Calculated properties

r2SCAN meta-GGA run on V7SiAl4C4 (P-3m1, No. 164), middle pair finished: density of states within about 0.4 eV of the Fermi level = 0.558 states/eV per atom, interaction energy of the pair (negative for attraction) = 0.522 eV
HSE06 hybrid DFT run on Ni2RhIr (I-4m2, No. 119), Pt_Ir defect, substituted fraction x = 1/9 finished: density of states within about 0.4 eV of the Fermi level = 0.777 states/eV per atom
r2SCAN+rVV10 run on MnRh6SiAs3 (P-6m2), neutral As-on-Rh antisite (4-fold site), 33-atom cell finished: density of states within about 0.4 eV of the Fermi level = 0.451 states/eV per atom, spin polarisation near the Fermi level = -6.41 %, net spin moment of the cell = 13.66 μB, largest spin moment on one atom = 4.483 μB
TM run on AlHf2Si2 (Immm, No. 71) finished: density of states within about 0.4 eV of the Fermi level = 0.424 states/eV per atom
OFR2 run on BaPd3Ga2 (P6/mmm) finished: density of states within about 0.4 eV of the Fermi level = 0.331 states/eV per atom
WC run on Sn2GaPtBa (I4mm, No. 107) finished: density of states within about 0.4 eV of the Fermi level = 0.379 states/eV per atom
DFT (PBEsol) run on AgCu8Au9 (C2/m, No. 12), middle pair finished: density of states within about 0.4 eV of the Fermi level = 0.308 states/eV per atom, interaction energy of the pair (negative for attraction) = -0.062 eV
HSE06 hybrid DFT run on In7CuLa2 (P4mm, No. 99), Ag_Cu defect, substituted fraction x = 1/4 finished: density of states within about 0.4 eV of the Fermi level = 0.316 states/eV per atom